ZnHfN2 (P3m1) (+3% uniaxial strain along [0001]) was studied in rMS-RPBEl, where its E_strained − E_unstrained equals 11.14 meV atom⁻¹ and its stress along the uniaxial loading direction (positive for tension) equals 9.553 GPa.

Within HSE06, ottemannite ditin trisulfide (Pnma, #62) ((001)-plane biaxial strain: -1%) is found to have a computed minimum vertical band gap of 1.374 eV.